gaseous Rh(OH)2Cl was studied in ωB97M-V//ωB97X-D3(BJ), where its S–T gap (E_triplet − E_singlet) equals 25.7 kJ mol⁻¹.
Within r²SCAN-D4//ωB97X-D3(BJ), gaseous Ru(SiClF2)Cl3 is found to have a S–T gap (E_triplet − E_singlet) of -0.1 kJ mol⁻¹.
gaseous Pt(NH2)4F2 was studied in PBE0-D3(BJ)//ωB97X-D3(BJ) (remark: spin-contaminated), where its S–T gap (E_triplet − E_singlet) equals 19.3 kJ mol⁻¹.
Within r²SCAN-D4//ωB97X-D3(BJ), gaseous Ir((CH3)3CNH)Cl2 (remark: strong spin-orbit coupling is left out) is found to have a S–T gap (E_triplet − E_singlet) of 28.4 kJ mol⁻¹.